| Compound | Symmetry | System | Theory | Remark | Result |
|---|---|---|---|---|---|
| TaWSe4 | P-6m2 | Mo substituting for W, 1 in 4 | PBEsol | doubtful: it includes the strain energy of another functional's geometry | substitution energy -0.39 eV |
| La2LuScO6 | #187 | - | r²SCAN | doubtful | hole effective mass mh* harmonically averaged over directions 2.192 m₀ |
| NiTeO4 | #2 | neutral Te_Ni, 36-atom cell, from the pure elements | PBEsol | doubtful: it relaxed to a cell whose proportions differ from the given one's by over 8% | defect formation enthalpy ΔHf 1.81 eV |
| Ca4RhAg3 | #166 | neutral Ca_i, 32-atom cell, from the pure elements | vdW-DF-C09 | doubtful: it includes the strain energy of another functional's geometry | defect formation enthalpy ΔHf 1.91 eV |
| Nb5Ir7 | #25 | neutral V_Nb (site 1 of 3), 24-atom cell, Ir-rich | r²SCAN | - | defect formation enthalpy ΔHf 1.18 eV |
| Cd6SO5 | #146 | - | HSE06 | - | mean atomic volume 17.7 Å³/atom |
| BaPd2Al | #166 | neutral V_Pd, 52-atom cell | r²SCAN | - | average DOS within approximately ±0.4 eV of the Fermi level 0.453 states/eV per atom |
| Zr2Ir6B | #225 | (1 1 1) surface, 4.6 Å film | r²SCAN | - | average DOS within approximately ±0.2 eV of the Fermi level 0.659 states/eV per atom |
| scheelite strontium tungstate | - | (1 0 1) surface, 9.8 Å film | r²SCAN | - | conduction band minimum below the vacuum level 0.92 eV |
| ZrSeTe | #186 | 2D form, 1 layer | r²SCAN | doubtful: it includes the strain energy of another functional's geometry | heat of formation -1.30 eV/atom |
| CuZn3Ga | #63 | (1 0 0) surface, 4.3 Å film | r²SCAN+D3(BJ)-ATM | - | work function 4.55 eV |
| CaMnGe2O7 | #5 | F_O (site 2 of 4), 1 in 21 | BEEF-vdW | - | net spin magnetisation per cell 9.998 μB; largest atomic spin magnetic moment 3.604 μB |
| Mg5Pd4Ni | #123 | (1 0 1) surface, 11.8 Å film | r²SCAN | - | avg. NN distance rNN 2.660 angstrom; film thickness t from the outermost nuclear positions 11.32 angstrom; shortest interatomic contact 2.560 angstrom |
| ScTe | P63/mmc | Br substituting for Te (site 2 of 2), 1 in 16 | LDA | - | average DOS within approximately ±0.4 eV of the Fermi level 0.623 states/eV per atom |
| MgSc4PdCu2 | #166 | In_Pd, 1 in 4 | PBEsol | - | average DOS within approximately ±0.4 eV of the Fermi level 0.881 states/eV per atom |
| Nb5Si4 | #193 | neutral V_Nb (7-fold site), 36-atom cell | PBEsol | - | average DOS within approximately ±0.4 eV of the Fermi level 0.515 states/eV per atom |